DFT results

## tetragonal ordered LiBr0.5I0.5 (space group #122)
r2SCAN-L results
CBM effective mass: 0.40 m₀

## orthorhombic Pb4SnS3Se2 (010) (space group #44), thickness t = 11.9 Å
HSE results
nearest-neighbor distance averaged over all atoms: 2.724 angstrom
slab thickness between the outermost nuclei: 9.793 angstrom
minimum atomic pair distance r_min: 2.538 angstrom